DFT results

Crystal, System, Functional, Remark, "Defect formation energy at the electrode Fermi level, referenced to Cl2 and O2 molecules [eV]"
Cl on O's site in a stack of amorphous SiO2 between Ru(0001) electrodes with 1.1 more O per nm², "9.8 Å from the electrode's outer plane at interface 2, in the amorphous SiO2, at a site bonded to 2 Si, 10.5×10¹³ per cm²", r2SCAN, one site in one model; the defect moves or rebonds away from this site; a lone defect's would differ; not checked against measurements, 5.02